Simulation summary

Calculations on AlS (P63/mmc, no. 194) (element: S) with r2SCAN+D4 yield a surface sulfur vacancy formation energy of 3.92 eV.
With r2SCAN+D4, we obtain for Lu2HfS5 (P-1) (element: S) a surface sulfur vacancy formation energy of 4.47 eV.